DFT results

NbNiPt intermetallic (Pmmm), 1/1 superlattice; rMS-RPBEl; theoretical band gap E_g: 0.00 eV
AlCo2 intermetallic (Fd-3m); DFT (LDA); theoretical band gap E_g: 0.00 eV